First-principles data

At the PBEsol level, CoPd3 in No. 139 shows a net moment of 0.7 μB/atom. Measurements on CoPd3 (phase not stated) find a saturation moment per atom of 0.84 μB.

At the PBEsol level, the (101) surface of MnIr2Al3 in P4/mmm (11.2 Å film) shows a net moment of 0.3 μB/atom.

According to PBEsol, the (010) surface of Pd5Ni4 in Immm (8.0 Å film) has a net moment of 0.6 μB/atom.

According to BEEF-vdW, Cr2ZrS4 in C2/m has a net moment of 0.9 μB/atom.

At the PBEsol level, a (110) slab of Ni2MnIn in No. 225 (4.2 Å film) shows a net moment of 1.1 μB/atom.

At the r2SCAN level, the (11-20) surface of Nb3CrAl2C2 in P3m1 (7.6 Å film) shows a net moment of 0.3 μB/atom.

At the PBEsol level, a (001) slab of SrMg6La5 (about 8 Å thick ({110} on the underlying cubic axes), with Nd for the outermost La) shows a net moment of 1.5 μB/atom.

According to HISS, VMoF6 in No. 148 has a net moment of 0.6 μB/atom.

According to r2SCAN, Rb2Cu2Mn2TeS3 in No. 5 (remark: not the ground state) has a net moment of 1.0 μB/atom.

According to PBEsol, a (0001) slab of MgNi3 in No. 194 (6.2 Å film) (remark: doubtful) has a net moment of 0.4 μB/atom.

According to OFR2, Ca3RuFe2O9 in No. 164 has a net moment of 0.7 μB/atom.

At the vdW-DF level, VNbO4 in P-421m shows a net moment of 0.3 μB/atom.

According to PBEsol, plutonium tribromide (PuBr3) in No. 176 has a net moment of 1.2 μB/atom.

At the PBEsol level, ZrMnRh2 in Fm-3m shows a net moment of 1.2 μB/atom.

At the r2SCAN level, a (100) slab of MnCo5Ga2 in No. 139 (10.0 Å film) shows a net moment of 1.3 μB/atom.

At the r2SCAN level, UCuGa in No. 194 shows a net moment of 1.0 μB/atom.

According to r2SCAN, CuAgCr2Sn2Se8 in No. 44 has a net moment of 0.4 μB/atom.

At the PBEsol level, a (10-10) slab of Y3MnAl3Si2 in No. 189 (17.7 Å film) (remark: not the ground state) shows a net moment of 0.3 μB/atom.

At the GAM level, a (0001) film of Fe2Co2Ge (about 12 Å thick (on the ordered crystal's own axes), with Ni for the outermost Fe) shows a net moment of 1.4 μB/atom.

According to PBEsol, a (110) slab of CoNiCuAl in No. 216 (7.9 Å film) has a net moment of 0.1 μB/atom.

At the HSE06+D3(BJ) level, an atomically thin sheet of VPtS4 in No. 12 (1 layer) shows a net moment of 0.2 μB/atom.

At the TASK level, the (0001) surface of Fe2Co2Al in R-3m (12.4 Å film) shows a net moment of 1.7 μB/atom.

According to PBEsol+SOC, LaCeInGe2 in No. 65 has a net moment of 0.1 μB/atom.

At the r2SCAN level, K2RuCl4Br2 in No. 139 shows a net moment of 0.2 μB/atom.